DFT results

K2Cd3Te4 (space group Pm), (110) surface by r2SCAN+rVV10 → surface formation energy 0.37 J/m^2
Ti13Se12S14 (space group P-3m1), (0001) slab by r2SCAN+rVV10 → surface formation energy 0.18 J/m^2
alpha-Si3N4 (space group P31c), (0001) slab by r²SCAN → surface formation energy 2.76 J/m^2; vs experimental value: Si3N4 (phase not stated): mean surface energy = 1.8 J/m² (clean powder)
TlFe(CO3)(SeO3) (space group R3), (10-14) surface by r2SCAN+U+rVV10 → surface formation energy 0.49 J/m^2
IrCu17P9 (space group I-4m2), (211) slab by r²SCAN → surface formation energy 0.98 J/m^2
K2ThTi2O7 (space group Cmc21), (100) slab by r²SCAN → surface formation energy 0.21 J/m^2
Hf3ZrO6 (space group Cmm2), (110) surface by LDA → surface formation energy 2.10 J/m^2
PdGe2 (space group Pa-3), (110) slab by r2SCAN+rVV10 → surface formation energy 0.74 J/m^2
Ba6Ca4V6O25 (space group P-3), (0001) slab by r²SCAN → surface formation energy 0.56 J/m^2
Sr2SnSe3 (space group P-3m1), (0001) slab by r²SCAN → surface formation energy 0.21 J/m^2
CuBS2 (space group Cmc21), (100) surface by r2SCAN+rVV10 → surface formation energy 0.28 J/m^2
Cu2GeTe3 (space group Imm2), (031) slab by r²SCAN → surface formation energy 0.36 J/m^2
Hf2Os4AlSb (space group P4/mmm), (111) slab by r²SCAN → surface formation energy 2.64 J/m^2
La5Th3Ge6 (space group R3), (13-41) slab by r²SCAN → surface formation energy 1.06 J/m^2
Tl3VO4 (space group I-42m), (102) surface by r²SCAN (remark: perhaps lowered by a distortion) → surface formation energy 0.05 J/m^2
D023 TiAl3, (112) slab by r²SCAN → surface formation energy 1.68 J/m^2
BiB2AsO6 (space group P1), (11-1) slab by r²SCAN → surface formation energy 0.55 J/m^2
Na4TeO5 (space group P-1), (11-1) slab by r2SCAN+rVV10 → surface formation energy 0.76 J/m^2
Hf2ZrTa2FeOs6Ir3Al5 (space group P1), (123) surface, no spin by r²SCAN → surface formation energy 2.79 J/m^2
Na4Ag4GaAl7O16 (space group P1), (100) slab by r²SCAN → surface formation energy 1.27 J/m^2
AcNiC2 (space group Amm2), (100) slab, no spin by GGA-PBEsol → surface formation energy 1.41 J/m^2
Co3WN4 (space group Pmn21), (120) surface by r²SCAN → surface formation energy 1.22 J/m^2
Sb4Te3 (space group R-3m), (0001) slab by r2SCAN+D4 → surface formation energy 0.14 J/m^2
Ba3V2O8 (space group R-3m), (01-15) surface by r²SCAN → surface formation energy 0.64 J/m^2
TaW (space group Cmmm), (110) slab by r²SCAN → surface formation energy 3.35 J/m^2
W3Co2SiC (space group Fd-3m), (311) slab by r²SCAN → surface formation energy 3.23 J/m^2
In2Zr6As3S6 (space group P63/m), (0001) surface by r²SCAN → surface formation energy 0.07 J/m^2
B5CN4 (space group Pmma), (101) surface by GGA-PBEsol → surface formation energy 3.31 J/m^2
ZrTaCo4 (space group F-43m), (100) slab by r²SCAN → surface formation energy 2.58 J/m^2
RhIrP (space group Fm-3m), (100) slab by r²SCAN → surface formation energy 1.99 J/m^2
Ho3Er3Ta4B20 (space group P6/mmm), (0001) slab by LDA → surface formation energy 3.21 J/m^2
Na3PtAu2Sn3 (space group P-62m), (11-20) slab by r²SCAN → surface formation energy 0.64 J/m^2